Computed values

10^18.45 cm⁻³ Be-doped GaAs from growth at 660 °C and anion share 0.52 by HSE (33% exact exchange) defect energies in mass action → log₁₀(p/cm⁻³) 18.45, decimal logarithm of the compensation charge density in cm⁻³ 12.1, dopant chemical potential relative to saturation -0.490 eV
GeSi alloy (Si fraction: 50%, dopant: Ga, doping level: 10^19.8/cm³, growth temperature: 820 °C) by our DFT code (r²SCAN) → log₁₀(p/cm⁻³) 19.80, dopant chemical potential relative to saturation -0.399 eV
CuI doped to 10^20.7 atoms/cm³ with zinc and to 10^19.5 atoms/cm³ with silver (grown at 300 °C, anion share 0.85) by VASP (PBEsol with hybrid band edges) → log₁₀(p/cm⁻³) 19.08, acceptor ionization energy 0.150 eV, decimal logarithm of the compensation charge density in cm⁻³ 18.77
BAs, doped with 10^17.4 cm⁻³ Si, grown at 850 °C with anion share 0 and 10^−1 bar of hydrogen, annealed at 600 °C by VASP (PBEsol with hybrid band edges) → log₁₀(p/cm⁻³) 17.32, acceptor ionization energy 0.0461 eV, decimal logarithm of the compensation charge density in cm⁻³ 12.28, dopant chemical potential relative to saturation -0.610 eV